[MACE-MPA-0 (machine-learned potential)] ZnPbSi in P63/mmc (remark: doubtful: the cell is unstable against strain in DFT): elastic constant C11 = 25.26 GPa, elastic constant C12 = 87.22 GPa, elastic constant C13 = 24.69 GPa, elastic constant C33 = 64.52 GPa, elastic constant C44 = -3.27 GPa
[rev-vdW-DF2] Cd2SSe in R-3m, fixed Sn2SSe cell (remark: doubtful): density of states within about 0.2 eV of the Fermi level = 0.181 states/eV per atom